At the r2SCAN level, Ca3CdO4 in P2/c shows a theoretical density of 4.55 g cm⁻³, an energy above the convex hull of competing phases of 1 meV atom⁻¹ and a cohesive energy Ec of 5.07 eV per atom.

According to r2SCAN, PdCu3As in #11 has a theoretical density of 9.27 g cm⁻³, a cohesive energy Ec of 3.81 eV per atom and a density of states at the Fermi energy of 0.391 per eV per atom.

According to PBEsol, LaRhPdP in #63 has a theoretical density of 8.60 g cm⁻³, an energy above the convex hull of competing phases of 15 meV atom⁻¹ and a density of states at the Fermi energy of 0.67 per eV per atom.

At the r2SCAN+U level, Sr6CuFe2WO14 in #5 shows a theoretical density of 5.96 g cm⁻³, an energy above the convex hull of competing phases of 29 meV atom⁻¹ and a density of states at the Fermi energy of 0.10 per eV per atom.

According to r2SCAN+rVV10, W2O4(P2O7) in #62 has a theoretical density of 4.82 g cm⁻³ and a cohesive energy Ec of 5.97 eV per atom.

According to r2SCAN, Sc2Hf2N3F2 in #166 has a theoretical density of 8.11 g cm⁻³, an energy above the convex hull of competing phases of 69 meV atom⁻¹, a cohesive energy Ec of 6.70 eV per atom and a density of states at the Fermi energy of 0.29 per eV per atom.

According to r2SCAN, Sr2LaV2O7 in #100 has a theoretical density of 5.80 g cm⁻³, an energy above the convex hull of competing phases of 2 meV atom⁻¹, a cohesive energy Ec of 6.22 eV per atom and a density of states at the Fermi energy of 0.14 per eV per atom.

At the r2SCAN level, Sc2Zr2Tl4C3 in #164 shows a theoretical density of 8.70 g cm⁻³, a cohesive energy Ec of 5.17 eV per atom and a density of states at the Fermi energy of 0.345 per eV per atom.